DFT results

bare CoSi2(111), ending in a Si-Co-Si trilayer, surface Si atom (bonded to H, 3 Co and 2 Si; level with the adsorbate-free surface's top heavy atom) beside reacted SiH4 (split into SiH3 (on Co) and H (on Co and Si)), coverage 0.91 per nm² | RPBE ΔSCF on r2SCAN+rVV10 geometries (remark: its lab check passed, but had no case like this; other products may be lower) | Si 2p3/2 core-level binding energy (CLBE, Fermi-level reference, aligned to one measured peak) 99.18 eV | ΔE_B(Si 2p3/2) relative to the substrate line -0.32 eV
amorphous Si3N4 surface with 4.3 NH2 and 4.3 NH groups per nm², surface Si atom (bonded to 4 N, and to O of the adsorbate; 1.7 Å below the adsorbate-free surface's top heavy atom) beside intact adsorbed butanal, adsorbed at an areal density of 0.86/nm² | PBEsol ΔSCF on r2SCAN+rVV10 geometries (remark: its lab check passed, but had no case like this; one small patch, and a learned potential made the glass; the surface is metastable, as it has a lower form; at best metastable, as a reacted form is lower) | silicon 2p3/2 ionisation energy referred to the adsorbate-free surface's vacuum level after calibration against a single measured line 105.30 eV | ΔE_B(Si 2p3/2) relative to the substrate line 0.19 eV
pristine p(2×2)-reconstructed Si(100) with buckled dimers, surface Si atom (bonded to 3 Si, and to Al of the adsorbate; 0.2 Å below the adsorbate-free surface's top heavy atom; one of 2 alike) beside reacted AlMe2Cl (split into CH3AlCl (on Si) and CH3 (on Si)), adsorbed at an areal density of 0.85/nm² | r2SCAN ΔSCF on r2SCAN+rVV10 geometries (remark: its lab check passed, but had no case like this; other products may be lower) | silicon 2p3/2 ionisation energy referred to the adsorbate-free surface's vacuum level after calibration against a single measured line 103.67 eV | ΔE_B(Si 2p3/2) relative to the substrate line -0.57 eV | ΔBE_initial(Si 2p3/2) vs. substrate peak -0.59 eV | final-state contribution to the Si 2p3/2 core-level shift relative to the substrate peak 0.02 eV
bare (010) surface of NiSi (space group Pnma, b < a and b < c), surface Si atom (bonded to H, 4 Ni and Si; 0.2 Å above the adsorbate-free surface's top heavy atom) beside adsorbed atomic H, adsorbed at an areal density of 0.89/nm² | PBEsol ΔSCF on r2SCAN+rVV10 geometries (remark: its lab check passed, but had no case like this; the thin slab distorts; the surface is metastable, as it has a lower form) | Si 2p3/2 core-level binding energy (CLBE, Fermi-level reference, aligned to one measured peak) 99.35 eV | ΔE_B(Si 2p3/2) relative to the substrate line -0.41 eV
clean Ru(0001), Si atom (in SiH; bonded to H, and to 3 Ru of the surface) of reacted SiH3 (split into SiH (on Ru) and 2 × H (on Ru)), adsorbed at an areal density of 0.99/nm² | r2SCAN ΔSCF on r2SCAN+rVV10 geometries (remark: its lab check passed, but had no case like this; other products may be lower) | Si 2p3/2 core-level binding energy (CLBE, Fermi-level reference, aligned to one measured peak) 98.82 eV
monoclinic HfO2(-111) hydroxylated to 2.3 bridged and 2.3 terminal OH groups/nm², Si atom (in C3H9Si; bonded to 3 C, and to O of the surface) of the adsorbed product of the step O-H* + SiMe3(NMe2) → O-SiMe3* + HNMe2, adsorbed at an areal density of 0.76/nm² | r2SCAN ΔSCF on r2SCAN+rVV10 geometries (remark: its lab check passed, but had no case like this; the product may have lower forms) | silicon 2p3/2 ionisation energy referred to the adsorbate-free surface's vacuum level after calibration against a single measured line 105.95 eV
clean W(110), Si atom (in H7NSi3; bonded to 3 H and N, and to 2 W of the surface) of reacted trisilylamine (split into H8NSi3 (on W) and H (on W)), adsorbed at an areal density of 0.88/nm² | RPBE ΔSCF on r2SCAN+rVV10 geometries (remark: its lab check passed, but had no case like this; other products may be lower) | Si 2p3/2 core-level binding energy (CLBE, Fermi-level reference, aligned to one measured peak) 100.49 eV
α-cristobalite SiO2(101) with 4.9 single silanols per nm², Si atom (in C4H11O3Si; bonded to 3 O, and to O of the surface) of the adsorbed product of the step O-Si(OEt)3* + H2O → O-Si(OH)(OEt)2* + EtOH (earlier: Si(OEt)4 binds at O-H and loses OEt as EtOH), coverage 0.61 per nm² | PBEsol ΔSCF on r2SCAN+rVV10 geometries (remark: its lab check passed, but had no case like this; the product may have lower forms) | silicon 2p3/2 ionisation energy referred to the adsorbate-free surface's vacuum level after calibration against a single measured line 108.24 eV | ΔE_B(Si 2p3/2) relative to the substrate line -0.16 eV
clean Rh(111), Si atom (in Cl2Si; bonded to 2 Cl, and to 3 Rh of the surface; one of 2 alike) of reacted Si2Cl6 (split into 2 × Cl2Si (on Rh) and 2 × Cl (on Rh)), adsorbed at an areal density of 1.01/nm² | r2SCAN ΔSCF on r2SCAN+rVV10 geometries (remark: its lab check passed, but had no case like this; other products may be lower) | Si 2p3/2 core-level binding energy (CLBE, Fermi-level reference, aligned to one measured peak) 100.53 eV
amorphous InGaZnO4 with 6.9 OH per nm², Si atom (bonded to 3 Cl and Si) of intact adsorbed Si2Cl6, coverage 0.86 per nm² | HSE06 ΔSCF on r2SCAN+rVV10 geometries (remark: its lab check passed, but had no case like this; one small patch, and a learned potential made the glass; the surface is metastable, as it has a lower form; at best metastable, as a reacted form is lower; a bond of the surface opens) | silicon 2p3/2 ionisation energy referred to the adsorbate-free surface's vacuum level after calibration against a single measured line 107.34 eV
pristine AlN(10-10), Si atom (in C2H7Si; bonded to H and 2 C, and to N of the surface) of reacted SiHMe3 (split into C2H7Si (on Al and N) and CH3 (on Al)), adsorbed at an areal density of 1.08/nm² | r2SCAN ΔSCF on r2SCAN+rVV10 geometries (remark: its lab check passed, but had no case like this; other products may be lower) | silicon 2p3/2 ionisation energy referred to the adsorbate-free surface's vacuum level after calibration against a single measured line 106.13 eV
amorphous Al2O3 with 7.2 OH per nm², Si atom (bonded to H and 3 N) of intact adsorbed SiH(NMe2)3, coverage 0.90 per nm² | PBEsol ΔSCF on r2SCAN+rVV10 geometries (remark: its lab check passed, but had no case like this; one small patch, and a learned potential made the glass; the surface is metastable, as it has a lower form) | silicon 2p3/2 ionisation energy referred to the adsorbate-free surface's vacuum level after calibration against a single measured line 106.91 eV
bare MgO(100), Si atom (bonded to 3 H and N, and to O of the surface) of intact adsorbed trisilylamine, coverage 0.71 per nm² | r2SCAN ΔSCF on r2SCAN+rVV10 geometries (remark: its lab check passed, but had no case like this; at best metastable, as a reacted form is lower) | silicon 2p3/2 ionisation energy referred to the adsorbate-free surface's vacuum level after calibration against a single measured line 105.58 eV
pristine p(2×2)-reconstructed Ge(100) with buckled dimers, Si atom (in H2ISi; bonded to 2 H and I, and to Ge of the surface) of reacted SiH2I2 (split into H2ISi (on Ge) and I (on Ge)), adsorbed at an areal density of 0.78/nm² | PBEsol ΔSCF on r2SCAN+rVV10 geometries (remark: its lab check passed, but had no case like this; other products may be lower; less sure, as electrons probably drifted into a level that the hole pulls down) | silicon 2p3/2 ionisation energy referred to the adsorbate-free surface's vacuum level after calibration against a single measured line 105.51 eV
gaseous tetramethylsilane (SiMe4), Si atom (bonded to 4 C), molecule in isolation | RPBE ΔSCF on r2SCAN+rVV10 geometries | E_B(Si 2p3/2) (E_vac = 0, calibrated to one experimental line) 105.65 eV | Si 2p3/2 chemical shift referenced to the silicon atom bonded to 4 H in the free SiH4 molecule -1.45 eV
clean Mo(110), Si atom (in C5H13O2Si; bonded to 2 O and C, and to 2 Mo of the surface) of reacted Si(nPr)(OMe)3 (split into C5H13O2Si (on Mo) and CH3O (on Mo)), adsorbed at an areal density of 0.65/nm² | PBEsol ΔSCF on r2SCAN+rVV10 geometries (remark: its lab check passed, but had no case like this; other products may be lower) | Si 2p3/2 core-level binding energy (CLBE, Fermi-level reference, aligned to one measured peak) 100.85 eV